DFT results

* (V_N + H) near the interface of polar-oriented GaN with overlying SiO₂, 3.9 Å from the SiO₂/Ga-face GaN(0001) interface (interface 1), on the GaN side: HSE06 hybrid DFT (remark: one site in one model; not checked against measurements) binding energy Eb referenced to an isolated H atom, positive for a bound state, with the defect charge unchanged at +1 1.43 eV, binding energy Eb referenced to an isolated H atom, positive for a bound state, with the defect charge unchanged at 0 2.41 eV, BE w.r.t. free H atom (positive = bound, EF at GaN CB edge) 2.14 eV